Simulation summary

crystal & space group & method & result & experimental value \\
\hline
KBiTi$_{2}$O$_{6}$ & Pmm2 & r²SCAN & density 5.58 g/cm³; energy above competing phases -22 meV/atom; cohesive energy 5.64 eV/atom & K0.5Bi0.5TiO3 (alloy, tetragonal, P4mm): density 5.77 g/cm³ (ceramic, 298 K, X-ray density, powder XRD Rietveld) \\
Li$_{2}$PtSn & F-43m & r²SCAN & ratio of the density of states at the Fermi level to its mean on the fuller side 0.94; mean density of states on the fuller side 0.34 per eV per atom & - \\
V$_{3}$AsN & Cmcm & r²SCAN & density 6.62 g/cm³; cohesive energy 5.19 eV/atom; states at Fermi level 0.599 per eV per atom & - \\
ZrPH & P-6m2 & HSE06 & computed band gap 0.11 eV & - \\